Simulation summary

the learned potential PET-MAD, at its own relaxed structure and not DFT's gives Ba3LaInSb4 (space group P-1, No. 2) a mean atomic volume of the MLFF-optimized structure of 38.93 Å³ per atom, an E_f (MLIP energies, MLIP-relaxed geometries) of -1.160 eV atom⁻¹ and an energy relative to competing phases from a machine-learning potential at its own optimized geometries of 67 meV atom⁻¹.

r²SCAN predicts that AuZn (space group P2_13, No. 198) has a shear modulus of elasticity of 24 GPa and an E of 67 GPa.

PBEsol+DMFT at 600 K with U = 13 eV gives ZnNi2O4 (space group I41/amd) (u: 13.0, double counting: following, bands: pbesol, kelvin: 600) a smaller of the magnetic-ion shares of the valence and conduction band edge states in DMFT, taken as 0 when no gap exists or a wide band sets it of 0.00 %.

r2SCAN+rVV10 predicts that AlZr2Se6 (space group P3m1) has a ρ of 5.08 g/cm^3, an E_compound − E_competing phases of 35 meV atom⁻¹, a cohesive energy per atom of 4.85 eV atom⁻¹ and a density of states at the Fermi energy of 0.02 per eV per atom.

G0W0 from HSE06 with spin-orbit coupling predicts that Pb2PoS (space group P6_3/mmc, No. 194) (start: HSE06) has a class margin from G₀W₀ quasiparticle energies of 0.52 eV, a signed inversion gap at the G0W0 level (negative when bands are inverted) of -0.52 eV and a lasting inversion energy E_inv at the G_0W_0 level of -0.52 eV.

r²SCAN predicts that Pd3Cu4Ag (space group Im-3m, No. 229) has a bulk elastic modulus of 164 GPa.

r²SCAN predicts that Na2Zr2Sb2O (space group I4/mmm, No. 139) has a ρ of 5.00 g/cm^3, an E_compound − E_competing phases of 19 meV atom⁻¹, a cohesive energy per atom of 4.40 eV atom⁻¹ and a density of states at the Fermi energy of 0.19 per eV per atom.

r²SCAN predicts that Ba(O2)Cl (space group P-4m2, No. 115) has an altermagnetic (AM) stabilisation energy ΔE = min(E_non-AM) − min(EAM) of -1.0 meV per magnetic atom.

r²SCAN gives Fe3Co4Rh (space group P4/mbm, No. 127) a magnetic moment of 2.20 μB per atom.

r2SCAN+rVV10 gives Ag2TiSnO6 (space group P2/m, No. 10) a heat of formation of -1.64 eV atom⁻¹.

HSE06 gives InAlO3 (space group P6_3/mmc, No. 194) a magnetic moment of 0.00 μB per atom.

r²SCAN gives SrAgTiNbO6 (space group I-4, No. 82) a magnetic moment of 0.00 μB per atom.